According to HSE06 on r2SCAN geometries, an In atom (neighbours O at 2.05, 2.07, 2.16 and 2.23 Å; nearest metal Zn at 2.98 Å; 2.13 Å from the defect) with the most spin in its sphere at an O vacancy (charge +1; the missing O was bonded to 1 In, 1 Ga and 1 Zn; nearest metals In at 2.1 Å, Zn at 2.2 Å, Ga at 2.5 Å, Zn at 3.4 Å and Zn at 3.5 Å) in non-crystalline In–Ga–Zn oxide with [In]:[Ga]:[Zn] = 2:1:2 (remark: not checked against measurements; a learned potential made the glass; it may ionize in a larger cell; this method's Ga and In couplings were 30 to 70% too small in two measured radicals; the isotropic part lacks core polarization; this form is never the stable one in HSE06) has an a_iso(¹¹⁵In) of 3209 MHz, an A_min(¹¹⁵In) (hyperfine principal value of smallest magnitude) of 3122 MHz, a principal value of A(¹¹⁵In) with the second-largest magnitude of 3125 MHz and a principal ¹¹⁵In hyperfine coupling constant of greatest magnitude of 3381 MHz.
According to LAK on r2SCAN geometries, an In atom (neighbours O at 2.10, 2.13, 2.17, 2.20 and 2.28 Å; nearest metal Zn at 3.08 Å; 5.01 Å from the defect) at an O vacancy (charge +1; the missing O was bonded to 2 In and 1 Ga; nearest metals In at 1.7 Å, Ga at 1.9 Å, In at 2.3 Å, Ga at 3.7 Å and Ga at 3.7 Å) in amorphous-phase InGaZnO4 (remark: not checked against measurements; a learned potential made the glass; the isotropic part lacks core polarization; this form is never the stable one in HSE06) has an a_iso(¹¹⁵In) of 48.4 MHz, an A_min(¹¹⁵In) (hyperfine principal value of smallest magnitude) of 46.2 MHz, a principal value of A(¹¹⁵In) with the second-largest magnitude of 46.4 MHz and a principal ¹¹⁵In hyperfine coupling constant of greatest magnitude of 52.5 MHz.
According to LAK on r2SCAN geometries, an In atom (neighbours O at 2.01, 2.07, 2.12, 2.25 and 2.29 Å; nearest metal Zn at 3.10 Å; 1.98 Å from the defect) at an O vacancy (charge +1; the missing O was bonded to 3 In and 1 Ga; nearest metals In at 1.9 Å, In at 2.0 Å, Ga at 2.4 Å, In at 2.8 Å and Zn at 3.3 Å) in non-crystalline In–Ga–Zn oxide with [In]:[Ga]:[Zn] = 2:1:1 (remark: not checked against measurements; a learned potential made the glass; it may ionize in a larger cell; the isotropic part lacks core polarization; this form is never the stable one in HSE06) has an a_iso(¹¹⁵In) of 209 MHz, an A_min(¹¹⁵In) (hyperfine principal value of smallest magnitude) of 188 MHz, a principal value of A(¹¹⁵In) with the second-largest magnitude of 191 MHz and a principal ¹¹⁵In hyperfine coupling constant of greatest magnitude of 249 MHz.
At the HSE06 on r2SCAN geometries level, an In atom (neighbours O at 2.11, 2.14, 2.16, 2.20, 2.22 and 2.40 Å; nearest metal In at 3.16 Å; 2.77 Å from the defect) at interstitial H (charge 0; as H on metal; nearest metals Zn at 1.7 Å, In at 2.7 Å, In at 2.7 Å, In at 2.8 Å and In at 3.0 Å) in non-crystalline In–Ga–Zn oxide with [In]:[Ga]:[Zn] = 4:1:1 (remark: a learned potential made the glass; this method's Ga and In couplings were 30 to 70% too small in two measured radicals; the isotropic part lacks core polarization; this form is never the stable one in HSE06) shows an a_iso(¹¹⁵In) of -56.2 MHz, an A_min(¹¹⁵In) (hyperfine principal value of smallest magnitude) of -55.4 MHz, a principal value of A(¹¹⁵In) with the second-largest magnitude of -56.3 MHz and a principal ¹¹⁵In hyperfine coupling constant of greatest magnitude of -56.9 MHz.
According to HSE06 on r2SCAN geometries, an In atom (neighbours O at 2.04, 2.16, 2.16 and 2.17 Å; nearest metal Ga at 3.41 Å; 2.03 Å from the defect) at an O vacancy (charge +1; the missing O was bonded to 3 In; nearest metals In at 2.0 Å, In at 2.0 Å, In at 2.4 Å, Ga at 3.2 Å and In at 3.5 Å) in non-crystalline In-Ga oxide of metal composition In:Ga = 1:1 (remark: not checked against measurements; a learned potential made the glass; this method's Ga and In couplings were 30 to 70% too small in two measured radicals; the isotropic part lacks core polarization; this form is never the stable one in HSE06) has an a_iso(¹¹⁵In) of 1473 MHz, an A_min(¹¹⁵In) (hyperfine principal value of smallest magnitude) of 1437 MHz, a principal value of A(¹¹⁵In) with the second-largest magnitude of 1443 MHz and a principal ¹¹⁵In hyperfine coupling constant of greatest magnitude of 1541 MHz.
At the HSE06 on r2SCAN geometries level, an In atom (neighbours O at 2.13, 2.14, 2.15, 2.21, 2.23 and 2.40 Å; nearest metal Zn at 3.01 Å; 3.5 Å from the defect) at an O vacancy (charge +1; the missing O was bonded to 3 In; nearest metals In at 1.9 Å, In at 2.1 Å, In at 2.7 Å, Zn at 3.0 Å and Zn at 3.3 Å) in non-crystalline In-Zn oxide of metal composition In:Zn = 1:1 (remark: not checked against measurements; a learned potential made the glass; this method's Ga and In couplings were 30 to 70% too small in two measured radicals; the isotropic part lacks core polarization; this form is never the stable one in HSE06) shows an a_iso(¹¹⁵In) of -16.8 MHz, an A_min(¹¹⁵In) (hyperfine principal value of smallest magnitude) of -16.4 MHz, a principal value of A(¹¹⁵In) with the second-largest magnitude of -17.0 MHz and a principal ¹¹⁵In hyperfine coupling constant of greatest magnitude of -17.1 MHz.
According to r2SCAN, an In atom (neighbours O at 2.09, 2.12, 2.15, 2.16 and 2.16 Å; nearest metal In at 3.17 Å; 5.38 Å from the defect) at an O vacancy (charge +1; the missing O was bonded to 1 In, 2 Ga and 1 Zn; nearest metals In at 1.8 Å, Ga at 2.1 Å, Zn at 2.1 Å, Ga at 2.2 Å and In at 3.8 Å) in non-crystalline In–Ga–Zn oxide with [In]:[Ga]:[Zn] = 3:1:2 (remark: not checked against measurements; a learned potential made the glass; it may ionize in a larger cell; this method's Ga and In couplings were 30 to 70% too small in two measured radicals; the isotropic part lacks core polarization; this form is never the stable one in HSE06) has an a_iso(¹¹⁵In) of 123 MHz, an A_min(¹¹⁵In) (hyperfine principal value of smallest magnitude) of 122 MHz, a principal value of A(¹¹⁵In) with the second-largest magnitude of 122 MHz and a principal ¹¹⁵In hyperfine coupling constant of greatest magnitude of 126 MHz.
At the r2SCAN level, an In atom (neighbours O at 2.10, 2.16, 2.16, 2.16, 2.27 and 2.28 Å; nearest metal Ga at 3.26 Å; 5.2 Å from the defect) at an O vacancy (charge +1; the missing O was bonded to 1 In and 2 Ga; nearest metals Ga at 1.7 Å, In at 2.0 Å, Ga at 2.4 Å, Zn at 2.7 Å and Ga at 3.6 Å) in non-crystalline In–Ga–Zn oxide with [In]:[Ga]:[Zn] = 1:2:1 (remark: not checked against measurements; a learned potential made the glass; this method's Ga and In couplings were 30 to 70% too small in two measured radicals; the isotropic part lacks core polarization; this form is never the stable one in HSE06) shows an a_iso(¹¹⁵In) of 45.0 MHz, an A_min(¹¹⁵In) (hyperfine principal value of smallest magnitude) of 42.4 MHz, a principal value of A(¹¹⁵In) with the second-largest magnitude of 42.8 MHz and a principal ¹¹⁵In hyperfine coupling constant of greatest magnitude of 50.0 MHz.
At the HSE06 on r2SCAN geometries level, an In atom (neighbours O at 2.11, 2.15, 2.18 and 2.19 Å; nearest metal Zn at 2.96 Å; 2.11 Å from the defect) at an O vacancy holding one H (charge 0; as H on metal; the missing O was bonded to 3 In; nearest metals In at 1.9 Å, In at 2.1 Å, In at 2.5 Å, Zn at 2.6 Å and In at 3.6 Å) in non-crystalline In–Ga–Zn oxide with [In]:[Ga]:[Zn] = 3:1:1 (remark: not checked against measurements; a learned potential made the glass; this method's Ga and In couplings were 30 to 70% too small in two measured radicals; the isotropic part lacks core polarization; this form is never the stable one in HSE06) shows an a_iso(¹¹⁵In) of 1781 MHz, an A_min(¹¹⁵In) (hyperfine principal value of smallest magnitude) of 1705 MHz, a principal value of A(¹¹⁵In) with the second-largest magnitude of 1709 MHz and a principal ¹¹⁵In hyperfine coupling constant of greatest magnitude of 1929 MHz.
According to r2SCAN, an In atom (neighbours O at 2.05, 2.09, 2.11, 2.14 and 2.18 Å; nearest metal Zn at 3.03 Å; 4.65 Å from the defect) at an O vacancy (charge +1; the missing O was bonded to 1 In and 2 Ga; nearest metals Ga at 1.8 Å, Ga at 1.8 Å, In at 2.3 Å, Zn at 3.1 Å and Ga at 3.4 Å) in non-crystalline In–Ga–Zn oxide with [In]:[Ga]:[Zn] = 1:1:2 (remark: not checked against measurements; a learned potential made the glass; this method's Ga and In couplings were 30 to 70% too small in two measured radicals; the isotropic part lacks core polarization; this form is never the stable one in HSE06) has an a_iso(¹¹⁵In) of 72.5 MHz, an A_min(¹¹⁵In) (hyperfine principal value of smallest magnitude) of 68.1 MHz, a principal value of A(¹¹⁵In) with the second-largest magnitude of 69.4 MHz and a principal ¹¹⁵In hyperfine coupling constant of greatest magnitude of 79.8 MHz.
According to HSE06 on r2SCAN geometries, an In atom (neighbours O at 2.07, 2.08, 2.10, 2.15 and 2.19 Å; nearest metal Ga at 2.86 Å; 2.41 Å from the defect) at an O vacancy (charge +1; the missing O was bonded to 1 In and 3 Zn; nearest metals Zn at 1.7 Å, Zn at 1.7 Å, Zn at 1.9 Å, In at 2.4 Å and Ga at 3.6 Å) in non-crystalline In–Ga–Zn oxide with [In]:[Ga]:[Zn] = 1:1:4 (remark: not checked against measurements; a learned potential made the glass; this method's Ga and In couplings were 30 to 70% too small in two measured radicals; the isotropic part lacks core polarization; this form is never the stable one in HSE06) has an a_iso(¹¹⁵In) of -43.8 MHz, an A_min(¹¹⁵In) (hyperfine principal value of smallest magnitude) of -37.8 MHz, a principal value of A(¹¹⁵In) with the second-largest magnitude of -46.7 MHz and a principal ¹¹⁵In hyperfine coupling constant of greatest magnitude of -47.0 MHz.
According to r2SCAN, an In atom (neighbours O at 2.08, 2.21, 2.25, 2.27 and 2.30 Å; nearest metal Ga at 2.76 Å; 2.13 Å from the defect) with the most spin in its sphere at an O vacancy (charge +1; the missing O was bonded to 1 In, 2 Ga and 1 Zn; nearest metals In at 2.1 Å, Ga at 2.4 Å, Zn at 2.6 Å, Ga at 2.8 Å and Zn at 3.2 Å) in non-crystalline In–Ga–Zn oxide with [In]:[Ga]:[Zn] = 1:4:1 (remark: not checked against measurements; a learned potential made the glass; this method's Ga and In couplings were 30 to 70% too small in two measured radicals; the isotropic part lacks core polarization; this form is never the stable one in HSE06) has an a_iso(¹¹⁵In) of 3638 MHz, an A_min(¹¹⁵In) (hyperfine principal value of smallest magnitude) of 3551 MHz, a principal value of A(¹¹⁵In) with the second-largest magnitude of 3555 MHz and a principal ¹¹⁵In hyperfine coupling constant of greatest magnitude of 3808 MHz.
At the LAK on r2SCAN geometries level, an In atom (neighbours O at 2.06, 2.09, 2.10, 2.32 and 2.41 Å; nearest metal Ga at 3.03 Å; 2.15 Å from the defect) at an O vacancy (charge +1; the missing O was bonded to 3 In; nearest metals In at 2.0 Å, In at 2.1 Å, In at 2.5 Å, Zn at 3.4 Å and Ga at 3.5 Å) in non-crystalline In–Ga–Zn oxide with [In]:[Ga]:[Zn] = 2:3:1 (remark: not checked against measurements; a learned potential made the glass; the isotropic part lacks core polarization; this form is never the stable one in HSE06) shows an a_iso(¹¹⁵In) of 853 MHz, an A_min(¹¹⁵In) (hyperfine principal value of smallest magnitude) of 819 MHz, a principal value of A(¹¹⁵In) with the second-largest magnitude of 823 MHz and a principal ¹¹⁵In hyperfine coupling constant of greatest magnitude of 917 MHz.
At the LAK on r2SCAN geometries level, an In atom (neighbours O at 2.10, 2.12, 2.13 and 2.20 Å; nearest metal Ga at 3.13 Å; 2.39 Å from the defect) at an O vacancy (charge +1; the missing O was bonded to 2 In and 1 Ga; nearest metals Ga at 2.0 Å, In at 2.3 Å, In at 2.4 Å, Ga at 2.9 Å and In at 3.5 Å) in amorphous In-Ga oxide (In:Ga = 3:1) (remark: not checked against measurements; a learned potential made the glass; it may ionize in a larger cell; the isotropic part lacks core polarization; this form is never the stable one in HSE06) shows an a_iso(¹¹⁵In) of 419 MHz, an A_min(¹¹⁵In) (hyperfine principal value of smallest magnitude) of 409 MHz, a principal value of A(¹¹⁵In) with the second-largest magnitude of 411 MHz and a principal ¹¹⁵In hyperfine coupling constant of greatest magnitude of 439 MHz.
At the HSE06 on r2SCAN geometries level, an In atom (neighbours O at 2.12, 2.12, 2.15, 2.18 and 2.20 Å; nearest metal Ga at 2.97 Å; 3.4 Å from the defect) at an O vacancy holding two H (charge +1; as two H on metals; the missing O was bonded to 1 In, 1 Ga and 2 Zn; nearest metals Ga at 1.7 Å, Zn at 1.9 Å, Zn at 2.3 Å, In at 2.8 Å and Zn at 3.5 Å) in amorphous In-Ga-Zn oxide (In:Ga:Zn = 1:3:2) (remark: a learned potential made the glass; this method's Ga and In couplings were 30 to 70% too small in two measured radicals; the isotropic part lacks core polarization; this form is never the stable one in HSE06) shows an a_iso(¹¹⁵In) of -7.7 MHz, an A_min(¹¹⁵In) (hyperfine principal value of smallest magnitude) of -3.1 MHz, a principal value of A(¹¹⁵In) with the second-largest magnitude of -9.6 MHz and a principal ¹¹⁵In hyperfine coupling constant of greatest magnitude of -10.5 MHz.